Computed values

1. Ti4AuC2As (P-6m2): rMS-RPBEl near-Fermi-level density of states (DOS, window half-width ≈ 0.4 eV) 0.617 states/eV per atom
2. P2Rh5Sc2 (P4/mmm), neutral antisite P on the Rh sublattice (14-fold site), supercell of 36 atoms: DFT-PBEsol near-Fermi-level density of states (DOS, window half-width ≈ 0.4 eV) 0.425 states/eV per atom
3. PtAu4Ag (Cmc21), neutral Ag-on-Au antisite (next to 3 Ag, 7 Au and 2 Pt), 36-atom cell: DFT (r2SCAN) near-Fermi-level density of states (DOS, window half-width ≈ 0.4 eV) 0.331 states/eV per atom
4. La2Ag3CuAl4 (P-4m2): optB88-vdW near-Fermi-level density of states (DOS, window half-width ≈ 0.4 eV) 0.649 states/eV per atom